crystal, symmetry, system, method, remark, result
P-4m2 InAlP2 with 6.8×10²⁰ C atoms/cm³ occupying 6.25% of the Al positions, -, "chemically ordered alloy, neutral supercell dopants, host r2SCAN lattice constants, m site symmetry, SOC neglected", LAK on r2SCAN geometries, "not checked against measurements; another form is close in energy, and other methods may prefer it", shift on doping of the lowest level into which the conduction band edge splits (minority spin) -0.667 eV; spectral weight of the lowest level into which the conduction band edge splits (minority spin) 8 %; shift on doping of the second-lowest level into which the conduction band edge splits (minority spin) -0.043 eV; spectral weight of the second-lowest level into which the conduction band edge splits (minority spin) 9 %; shift on doping of the third-lowest level into which the conduction band edge splits (minority spin) 0.082 eV; spectral weight of the third-lowest level into which the conduction band edge splits (minority spin) 40 %
clean p(2×2)-reconstructed Ge(100) surface with asymmetric dimers, -, "band of the antisymmetric deformation of CH3 bonded to Si (mixed with the umbrella of CH3 bonded to N; 6 modes per cell) at the reacting site after the step SiMe3(NMe2) → SiMe3* + NMe2*, lateral cell size 1.3 nm²", PBEsol, not checked against measurements; the product may have lower forms, "infrared intensity (per cell, field normal to the surface) 2.4 km/mol"
Si-terminated NiSi2(111)/Si-terminated 3C-SiC(111) coincidence interface with P on the Ni site, -, "1 solute per 1.13 nm², 9:13 surface unit cell match, twist angle 13.9°, SiC strain 2.9% and 2.9%", RPBE, "not checked against measurements; an idealized interface, with no sites tried inside the SiC", segregation energy from a substitutional site in bulk NiSi2 (negative if bound) (most stable site) -1.00 eV
amorphous indium zinc oxide with an atomic In:Zn ratio of 1:1, -, "O atom (bonded to 3 In and 1 Zn; 3.92 Å from the defect) at interstitial H (charge +1; as a hydroxyl; nearest metals Zn at 2.2 Å, In at 2.6 Å, In at 2.7 Å, In at 2.7 Å and In at 2.9 Å)", LAK on r2SCAN geometries, such values missed their lab check; a learned potential made the glass, quadrupole coupling C_Q of ¹⁷O -1.66 MHz
Sc2O3 (amorphous), -, "one Ar atom, at one cell's bottleneck, in a ring of 4 Sc and 4 O atoms, centred 1.15 Å from the nearest atom of the undisturbed glass, closest contact Ar to O 2.44 Å", r2SCAN+rVV10, not checked against measurements; a learned potential made the glass; bonds of the glass change; a lower path may be missing, "barrier to permeation (highest point of the easiest path through the glass, relative to the free gas) 4.33 eV; barrier to diffusion (highest point of the easiest path through the glass, relative to the lowest site) 3.21 eV; zero-point correction to the barrier to permeation 0.03 eV"
free-standing (011) slab of polar orthorhombic (Pca21) Hf0.5Zr0.5O2 with 8 cation layers, -, "-3% in-plane biaxial strain, no adsorbates, polar axis along [001], Hf and Zr on alternating planes", r2SCAN+rVV10, not checked against measurements; it may have no barrier to the lower form; only metastable, mean bond length in cation layer 1 (counted from the polarization's positive face) 2.033 Å; mean bond length in cation layer 2 (counted from the polarization's positive face) 2.103 Å; mean bond length in cation layer 3 (counted from the polarization's positive face) 2.100 Å; mean bond length in cation layer 4 (counted from the polarization's positive face) 2.111 Å; mean bond length in cation layer 5 (counted from the polarization's positive face) 2.113 Å; mean bond length in cation layer 6 (counted from the polarization's positive face) 2.114 Å
clean diamond(100)-(2×1) surface with symmetric dimers, -, "Cl atom (in C2H6ClSi; bonded to Si) of reacted SiMe3Cl (split into C2H6ClSi (on C) and CH3 (on C)), surface coverage 0.99 nm⁻²", r2SCAN ΔSCF on r2SCAN+rVV10 geometries, "its lab check passed, but had no case like this; other products may be lower", "core-level Cl 2p3/2 binding energy (from the vacuum level of the adsorbate-free surface, calibrated to one measured line) 204.79 eV"
intermetallic RhAl, Pm-3m, "freestanding 0.43 nm (111) film, thickness 5 atomic layers, two Al-terminated surfaces, T = 300 K, I ∥ [10-1]", RPBE on rescaled r2SCAN geometries, not checked against measurements, ballistic conductance per width 3.06 G₀/nm; ballistic conductance per cross-sectional area 0.544 ×10¹⁵ S/m²; ratio to the bulk's ballistic conductance per area 1.30; ratio to the bulk's conductivity (at the same constant relaxation time) 0.818
"single absorbed water molecule (intact H₂O or 2 OH) in bulk amorphous Ga-Zn oxide, Ga:Zn = 1:2", -, "at a site beside a void where it rests at charge 0 as two hydroxyls, with O bonded to Zn at 1.98 Å, Zn at 2.00 Å, Zn at 2.11 Å, and O bonded to Zn at 1.89 Å, Zn at 1.94 Å, Zn at 2.22 Å, Fermi level at the conduction band minimum, against water vapour", HSE06 (relaxed in HSE06), "a learned potential made the glass; not checked against measurements, and a related check on crystals missed; without dispersion; one site in one model", formation energy (charge 0) -1.30 eV
amorphous 1:1:4 indium-gallium-zinc oxide, -, "O atom (bonded to 1 In and 3 Zn; 3.17 Å from the defect) at an O vacancy holding one H (charge -1; as H on metal; the missing O was bonded to 1 In and 2 Zn; nearest metals Zn at 1.6 Å, Zn at 1.8 Å, In at 1.8 Å, Zn at 2.8 Å and In at 2.9 Å)", r²SCAN, "not checked against measurements; a learned potential made the glass; metals trap two of the electrons, and in HSE06 such forms are almost never as stable as charge +1; without the cell's charged background, about 0.2 eV higher per unit of positive charge; with the core hole its sign may differ", initial-state O 1s binding-energy shift (relative to its element's mean in the defect-free film) 0.16 eV; initial-state O 1s binding-energy shift (relative to the same atom without the defect) -0.08 eV
iridium oxide IrO2, P42/mnm, tantalum in an interstitial position (Ta_i), optB86b-vdW on r2SCAN geometries, not checked against measurements, solution energy (against bulk Ta) 0.20 eV
product complex of the gas-phase ligand exchange MoO2(acac)2 + SiH2I2 → MoO2(acac)I + SiH2IOC(CH3)(CHC(CH3)(O)), -, singlet; acac: acetylacetonate, ωB97X-D3(BJ), -, Mo-O distance (bond that the reaction breaks) 4.33 Å; Mo-O Mayer bond order (bond that the reaction breaks) 0.00; Si-I distance (bond that the reaction breaks) 6.58 Å; Si-I Mayer bond order (bond that the reaction breaks) 0.00; Mo-I distance (bond that the reaction forms) 2.66 Å; Mo-I Mayer bond order (bond that the reaction forms) 1.07
single Mo adatom on W(110) covered by one pseudomorphic Ru layer, -, -, PBEsol, not checked against measurements; a lower route may have been missed; the clean slab's structure differs between functionals; the added element's arrangement is assumed, hopping diffusion barrier in the easiest direction 0.713 eV; barrier for exchange with a surface atom 0.736 eV
acid ionization [Pd(SO4)(H2O)3](aq) ⇌ H⁺(aq) + [Pd(SO4)(OH)(H2O)2]⁻(aq), -, "ligand, in any protonation state: sulfate", ωB97M-V/C-PCM//B3LYP-D4 with no outer waters and a literature proton hydration energy, the same calculation in ωB97M-V/SMD missed its lab check, pKa at 25 °C 0.6
diffusion of the O interstitial or interstitialcy along the Σ5 (210)[001] symmetric tilt grain boundary in rock-salt TiN, -, -, r²SCAN, not checked against measurements, "migration barrier (along [001]) 0.69 eV; migration barrier (along [1-20]) 3.27 eV; migration barrier in the easiest direction minus the bulk's -0.37 eV; migration barrier in the easiest direction minus the bulk's, plus the segregation energy -5.79 eV"
hydroxylated α-quartz SiO2(0001) surface with a geminal silanol density of 9.7 OH/nm², -, "etch step (*O)2Si(OH)2 + HF(g) + NH3(g) → (*O)SiF(OH)2 + *OH + NH3(g) (HF breaking the Si-O back bond, with NH3 as the proton's relay), lateral cell area of 1.44 nm²", RPBE//r2SCAN+rVV10, r2SCAN+rVV10 missed its lab check on barriers; a lower path may exist, activation barrier (from the adsorbed state) 1.97 eV
H interstitial in an amorphous In-Si mixed oxide (In:Si = 14:1 by moles of metal), -, -, DD-PBE0, "a learned potential made the glass; not checked against measurements; some of its traps are shallow in r2SCAN, and may ionise in a larger cell", standard deviation over sites of the energy as a hydroxyl beside two trapped electrons less that as a hydride (charge -1) 0.34 eV
aluminum arsenide AlAs, -, "substitutional silicon on the aluminum site (SiAl), charge +1, Td symmetry, atom: the defect's Si, with 4 As as neighbours", r²SCAN, -, "single-atom (Einstein) wavenumber (stiffest axis, with all other atoms held) 344 cm-1; single-atom (Einstein) wavenumber (middle axis, with all other atoms held) 344 cm-1; single-atom (Einstein) wavenumber (softest axis, with all other atoms held) 344 cm-1; single-atom (Einstein) wavenumber (stiffest axis, with all other atoms held, 64-site cell, one k-point) 346 cm-1"
an O vacancy with added 2 H near the interface of SiO2 on Si(001) (model 3), -, 5.6 Å into the amorphous SiO2 from interface 1, r²SCAN, one site in one model; one charge is only metastable; the passivant doesn't stay bonded at the defect; includes a wider rearrangement of the stack; its rebonding leaves an atom further out short of a bond; the defect moves or rebonds away from this site; its depth differs with its charge; the same calculation in HSE06 missed its lab check, transition level above valence band of Si (+3/+2) -3.53 eV
hydroxylated α-Al2O3(0001) surface with 15.3 bridging OH groups per nm², -, "band of the C-O stretch of CO bonded to Ru (the lower in wavenumber of 2 such; one mode per cell) at the reacting site after the step Ru(chd)(CO)3 → Ru(chd)(CO)2* + CO (chd = 1,3-cyclohexadiene), lateral cell size 1.4 nm²", PBEsol, such values missed their lab check in r2SCAN+rVV10; the product may have lower forms, harmonic wavenumber 1935 cm-1
amorphous gallium zinc oxide with an atomic Ga:Zn ratio of 2:1, -, "Zn atom (neighbours O at 1.94, 1.97, 1.97 and 2.34 Å; nearest metal Ga at 2.98 Å; 3.84 Å from the defect) at an O vacancy (charge +1; the missing O was bonded to 2 Ga and 1 Zn; nearest metals Ga at 1.7 Å, Zn at 2.3 Å, Ga at 3.1 Å, Ga at 3.3 Å and Ga at 3.4 Å)", HSE06 on r2SCAN geometries, a learned potential made the glass; it may ionize in a larger cell; this form is never the stable one in HSE06, net s spin on the atom (in its PAW sphere) 0.005 electrons; net p spin on the atom (in its PAW sphere) 0.002 electrons; net d spin on the atom (in its PAW sphere) 0.001 electrons
SiO2 on Si0.75Ge0.25(001) strained to Si, -, "Si dangling bond (backed by two Si and one Ge, a centre of the Pb family) near the interface, 0.9 Å into the Si0.75Ge0.25 from interface 1, total charge 0, reaction: Si• + H2S → Si-SH + H", HSE06, "one path at one site in one model; the bonds that change differ from those named; the released atom ends up bonded, not free; an end point may not be fully relaxed; not checked against measurements", forward barrier 0.42 eV; reverse barrier 0.84 eV; reaction energy (final less initial state) -0.42 eV
the reactant complex of the gas-phase abstraction Sc(N(CH3)2)3 + H → Sc(CH3NCH2)(N(CH3)2)2 + H2, -, doublet, PBE0-D3(BJ)//ωB97X-D3(BJ), not checked against measurements, enthalpy at 298 K relative to the separated reactants -92.9 kJ/mol
H interstitial in an amorphous Sn-Zn mixed oxide (Sn:Zn = 1:1 by moles of metal), -, realization no. 2 of the 155-atom cell, DD-PBE0 + transition-state theory with r2SCAN prefactors, "a learned potential made the glass; the activation energy is too high, to judge by measurements on In-Ga-Zn oxides", "log10 of the defect's diffusivity in cm²/s (charge +1, at 100 °C) -17.2; log10 of the defect's diffusivity in cm²/s (charge +1, at 200 °C) -14.0; log10 of the defect's diffusivity in cm²/s (charge +1, at 300 °C) -11.9; log10 of the defect's diffusivity in cm²/s (charge +1, at 400 °C) -10.5"
uncovered (110) face of molybdenum, -, "gain peak (mostly the Si-H stretch of SiH bonded to three Mo) in the infrared difference spectrum (after less before, reacting groups only, field normal to the surface, 20 cm-1 line width) of the step SiH3(NiPr2) → SiH3* + NiPr2*, lateral cell size 1.1 nm²", r2SCAN+rVV10, such values missed their lab check in r2SCAN+rVV10; the product may have lower forms, harmonic wavenumber 2167 cm-1
amorphous In-Zn oxide (In:Zn = 1:2), -, "O atom (bonded to 1 In and 3 Zn; 3.93 Å from the defect) at an O vacancy (charge +2; the missing O was bonded to 2 In and 2 Zn; nearest metals Zn at 2.2 Å, In at 2.5 Å, In at 2.6 Å, Zn at 2.7 Å and Zn at 3.1 Å)", r²SCAN, such values missed their lab check; a learned potential made the glass, quadrupole coupling C_Q of ¹⁷O 2.91 MHz; field-gradient asymmetry η 0.71
amorphous indium zinc oxide with an atomic In:Zn ratio of 5:1, -, "12 O atoms (those within 4 Å of the defect) at an O vacancy (charge 0; the missing O was bonded to 3 In; nearest metals In at 1.6 Å, In at 1.7 Å, In at 2.0 Å and In at 3.8 Å)", r²SCAN, not checked against measurements; a learned potential made the glass, mean initial-state O 1s binding-energy shift (relative to the same atoms without the defect) 0.01 eV
4H-SiC, P63mc, "Al on Si's site next to vanadium (V, which isn't a vacancy) on Si's site, 4H polytype, charge 0, on the Si site with 4 C at 1.89 to 1.90 Å and the Si site with 4 C at 1.88 to 1.89 Å, atom: V with 4 C at 1.88 to 1.94 Å, part of the defect", r2SCAN ΔSCF, "such values missed their lab check, which had only other elements", "core-level V 2p binding-energy shift (relative to vanadium (V, which isn't a vacancy) on Si's site at charge +1) -0.47 eV; initial-state part of the V 2p shift (relative to vanadium (V, which isn't a vacancy) on Si's site at charge +1) -0.46 eV; final-state (screening) part of the V 2p shift (relative to vanadium (V, which isn't a vacancy) on Si's site at charge +1) -0.01 eV"
paratellurite (TeO2), -, substitutional platinum on the tellurium site (PtTe), r²SCAN, a lower state may be missing; the spin is unsure, unpaired electrons (charge +3) 1
amorphous 2:1:3 indium-gallium-zinc oxide, -, "O atom (neighbours Zn at 1.92 Å (which has 4 O), Zn at 1.94 Å (4 O), Zn at 1.97 Å (5 O), Zn at 1.98 Å (4 O)), melt-quench model no. 7, without defects, 1 eV smearing, energy calibration from the experimental ZnO peak position", r2SCAN with a full core hole, such values missed their lab check; a learned potential made the glass, onset of the O K-edge absorption (where the cross-section reaches 0.25 Mb) 532.07 eV; centroid of the O K-edge absorption (over 528 to 548 eV) 539.00 eV; peak energy of the O K-edge absorption (1st of 3 peaks) 534.1 eV; peak energy of the O K-edge absorption (2nd of 3 peaks) 538.0 eV; peak energy of the O K-edge absorption (3rd of 3 peaks) 539.7 eV
Ag at the coincidence-site-lattice interface Ru(0001)/bcc Ta(110), -, "on the most compressed Ru site, 1 solute/0.76 nm², 6:5 surface cells, twisted by 19.5°, Ta strained by 0.2% and -1.8% in plane", r²SCAN, "not checked against measurements; an idealized interface, with no sites tried inside the Ta", segregation energy from a substitutional site in bulk Ru (negative if bound) -0.12 eV
reaction Al(N(CH3)2)* + H* → Al* + HN(CH3)2* on Al-terminated NiAl(100), -, -, harmonic transition-state theory on optB88-vdW//rev-vdW-DF2, "the same calculation in rev-vdW-DF2 missed its lab check on barriers; the saddle is only one stage's, and another may be higher; DFT didn't follow the whole path", "log10 of the forward rate constant in s⁻¹ (200 °C, per site at unit coverages) -1.5; log10 of the forward rate constant in s⁻¹ (300 °C, per site at unit coverages) 1.3; log10 of the forward rate constant in s⁻¹ (400 °C, per site at unit coverages) 3.2; log10 of the backward rate constant in s⁻¹ (300 °C, per site at unit coverages) 4.5"